DFT results

## WHfS3Se [P3m1]
DFT (LDA) results
electronic DOS in a window of about ±0.2 eV centered on the Fermi energy: 0.262 states/eV per atom